Simulation summary

crystal; case; method; remark; log10 of an upper bound on the total one-step unimolecular decomposition rate in s⁻¹ at 100 °C; log10 of an upper bound on the total one-step unimolecular decomposition rate in s⁻¹ at 200 °C; log10 of an upper bound on the total one-step unimolecular decomposition rate in s⁻¹ at 300 °C; log10 of an upper bound on the total one-step unimolecular decomposition rate in s⁻¹ at 400 °C
gaseous HfI3; 10 Pa in N2 diluent (100 Pa); unimolecular rate theory on CCSD(T)//PBE0-D3(BJ); the same calculation in ωB97M-V missed its lab check on main-group rates; -33.8; -24.0; -17.7; -13.4
gaseous BH2N(C(CH3)(NCH3))(CH3); 10 Pa in N2 diluent (100 Pa); unimolecular rate theory on PBE0-D3(BJ); "the same calculation in ωB97M-V missed its lab check on main-group rates; faster routes may be missing"; -22.5; -13.8; -8.2; -4.2